## a-SiO2 (4.1 OH/nm²), reaction [C2H3O2]* + Mo(NMe2)4 → NMe2* + [C2H3O2]Mo(NMe2)3 (Mo(NMe2)4 = tetrakis(dimethylamido)molybdenum) at a full inhibitor layer of acetic acid (bound by AcOH + OH* → C2H3O2* + H2O; 3.4 per nm²), lateral cell area: 1.45 nm²
r2SCAN+rVV10 results
remark: an unconfirmed saddle; one patch of a glass that a learned potential made; the slab has a lower form
length of the reacting Mo–O bond in the transition-state structure: 3.20 Å
length of the reacting N–Si bond in the transition-state structure: 1.79 Å
length of the reacting Mo–N bond in the transition-state structure: 2.51 Å
length of the reacting O–Si bond in the transition-state structure: 2.28 Å

## amorphous Si3N4 surface with 4.3 NH2 nm⁻² and 4.3 NH nm⁻², reaction [C5H7O2]* + MoO2Cl2 → Cl* + [C5H7O2]MoO2Cl at a full inhibitor layer of acetylacetone (enol) (bound by Hacac + NH2* → C5H7O2* + NH3; 3.4 per nm²), less one molecule per cell,, lateral cell area: 1.16 nm²
r2SCAN+rVV10 results
remark: one patch of a glass that a learned potential made; the slab has a lower form
length of the reacting Mo–O bond in the transition-state structure: 2.22 Å
length of the reacting Cl–Si bond in the transition-state structure: 2.59 Å
length of the reacting Mo–Cl bond in the transition-state structure: 2.56 Å
length of the reacting O–Si bond in the transition-state structure: 2.16 Å

## a-Al2O3 (7.2 OH/nm²), reaction [C3H7O]* + MoO2Cl2 → Cl* + [C3H7O]MoO2Cl at a full inhibitor layer of isopropanol (bound by iPrOH + OH* → C3H7O* + H2O; 3.6 per nm²), less one molecule per cell,, lateral cell area: 1.11 nm²
r2SCAN+rVV10 results
remark: an unconfirmed saddle; one patch of a glass that a learned potential made; the slab has a lower form
length of the reacting Mo–O bond in the transition-state structure: 1.94 Å
length of the reacting Cl–Al bond in the transition-state structure: 2.32 Å
length of the reacting Mo–Cl bond in the transition-state structure: 2.63 Å
length of the reacting O–Al bond in the transition-state structure: 2.46 Å

## bare (110) face of tungsten, reaction [C4H7O]* + Mo(NtBu)2(NMe2)2 → NMe2* + [C4H7O]Mo(NtBu)2(NMe2)* (Mo(NtBu)2(NMe2)2 = bis(tert-butylimido)bis(dimethylamido)molybdenum) at a full inhibitor layer of butanal (bound by butanal → C4H7O* + ½ H2; 4.0 per nm²), less one molecule per cell,, lateral cell area: 1.48 nm²
r2SCAN+rVV10 results
remark: an unconfirmed saddle; its electronic state is in doubt
length of the reacting Mo–O bond in the transition-state structure: 3.81 Å
length of the reacting Mo–N bond in the transition-state structure: 3.20 Å
length of the reacting N–W bond in the transition-state structure: 2.23 Å
length of the reacting O–W bond in the transition-state structure: 2.15 Å